First-principles data

* a-Al2O3 (7.2 OH/nm²), Ge atom (bonded to 4 Cl, and to O of the surface) of intact adsorbed GeCl4, adsorbate coverage of 0.90 per nm²: r²SCAN ΔSCF on r²SCAN+rVV10 geometries (remark: its lab check passed, but had no case like this; one small patch, and a learned potential made the glass; the surface is metastable, as it has a lower form; a 3p hole stands in for the 3d one; a bond of the surface opens) Ge 3d5/2 BE (vs. E_vac of the adsorbate-free surface, one-point calibration to experiment) 37.52 eV